{"formula": "MgCaSe2", "sg": "P4/mmm", "xc": "PBE0", "remark": "doubtful: it includes the strain energy of another functional's geometry", "excess enthalpy over a mechanical mixture of Fm-3m MgSe and Fm-3m CaSe [meV atom⁻¹]": 69.63}